Computed values

- gas-phase dissociative electron attachment e⁻ + SbMe2(iPr) → SbMe(iPr)⁻ + CH3: ωB97M-V//ωB97X-D3(BJ) (remark: not checked against measurements) E_th (thermochemical, 0 K) 1.58 eV
- amorphous Ga-Zn oxide (Ga:Zn = 1:2), O atom (bonded to 3 Zn; 3.21 Å from the defect) at an O vacancy holding two H (charge 0; as two H on metals; the missing O was bonded to 1 Ga and 3 Zn; nearest metals Zn at 1.6 Å, Ga at 1.9 Å, Zn at 1.9 Å, Zn at 3.0 Å and Zn at 3.2 Å): LAK on r2SCAN geometries (remark: such values missed their lab check; a learned potential made the glass) C_Q(¹⁷O) 2.03 MHz